First-principles data

tetragonal Ti₂FeIr₂CuAl₂ (P4̄m2) by r2SCAN + spin-orbit coupling → magnetocrystalline energy 1.1 meV per magnetic atom
tetragonal YMo₂Fe₂ (I4/mmm) by r2SCAN + spin-orbit coupling → magnetocrystalline energy -0.060 meV per magnetic atom
orthorhombic MoCo₂Rh (Amm2) by r2SCAN + spin-orbit coupling → magnetocrystalline energy 0.17 meV per magnetic atom
monoclinic CoNi₃Zn (P2₁/m) by r2SCAN + spin-orbit coupling → magnetocrystalline energy 0.0026 meV per magnetic atom